First-principles data

ZrTi4Co(110) (P4/mmm), 8.3 Å thick film | DFT-r2SCAN (remark: doubtful) | specific surface energy 1.8 J/m2
W2MoCrN4(11-20) (P-6m2), 7.0 Å thick film | HSEsol (remark: doubtful: it includes the strain energy of another functional's geometry) | specific surface energy 2.6 J/m2
CaMnF6(010) (C2/m), 14.3 Å thick film | r2SCAN+rVV10 | specific surface energy 0.7 J/m2
LaRu2Si2N(100) (I4/mmm), 10.2 Å thick film | DFT-r2SCAN | specific surface energy 2.1 J/m2